DFT results

alpha-gallium(III) nitride, Ga on the N site (GaN), charge 0, spin 1, about C3v symmetry, nucleus: Ga with 4 Ga at 2.22 to 2.31 Å, part of the defect and with the most spin; DD-PBE0 on HSE06 geometries; ⁶⁹Ga quadrupolar coupling constant C_Q -85.2 MHz; integrated spin magnetization in the atom's Voronoi volume 0.676 electrons
β-Ga2O3 (space group C2/m), N on O's site next to N on O's site, charge -1, spin 1/2, on the O site with 3 Ga at a mean 1.87 Å and the O site with 3 Ga at a mean 1.87 Å, about C2h symmetry, nucleus: Ga with 1 N at 1.90 Å and 5 O at 1.97 to 2.15 Å, 1.9 Å from the atom with the most spin, mean of 2 alike; PBEsol on HSE06 geometries (remark: this charge is never the stable one); ⁶⁹Ga quadrupolar coupling constant C_Q -33.8 MHz; integrated spin magnetization in the atom's Voronoi volume 0.001 electrons